First-principles data

## zinc-blende GaP (space group F-43m), interstitial O
HSE06 hybrid DFT results
nearest-neighbour O–P distance, charge state 0: 1.60 Å
nearest-neighbour O–Ga distance, charge state -2: 2.04 Å